First-principles data

1. orthorhombic TiTaSi$_4$ (#22): DFT (LDA) electronic density of states near the Fermi level (within about 0.4 eV) 0.293 states/eV per atom